DFT results

## a free-standing (001) film of 6 cation layers cut from monoclinic (P21/c) HfO2, with 1 × (O replaced by NH) on each face per 26 Å² cell
r2SCAN+rVV10 results
remark: not checked against measurements
spacing between cation layers 1 and 2 (counted from the surface, mean of both faces): 2.612 Å
spacing between cation layers 2 and 3 (counted from the surface, mean of both faces): 2.623 Å
spacing between cation layers 3 and 4 (counted from the surface, mean of both faces): 2.617 Å

## a free-standing (001) film of 6 cation layers cut from polar orthorhombic (Pca21) ZrO2, polar axis c, with 2 HCl taken up on each face per 27 Å² cell, faces named by its polarization as cut
r2SCAN+rVV10 results
remark: not checked against measurements; the film left that phase as it relaxed, and what it became depends on the search
spacing between cation layers 1 and 2 (counted from the polarization's positive face): 2.331 Å
spacing between cation layers 2 and 3 (counted from the polarization's positive face): 2.715 Å
spacing between cation layers 3 and 4 (counted from the polarization's positive face): 2.357 Å
spacing between cation layers 4 and 5 (counted from the polarization's positive face): 2.715 Å
spacing between cation layers 5 and 6 (counted from the polarization's positive face): 2.331 Å